| Compound | Space group | Theory | Alloy formation enthalpy from the P$\bar{1}$ parent compounds HZn$_2$PO$_5$ and HZn$_2$AsO$_5$ [meV/atom] |
|---|---|---|---|
| H2Zn4AsPO10 | P1 | DFT-PBEsol | 1.837 |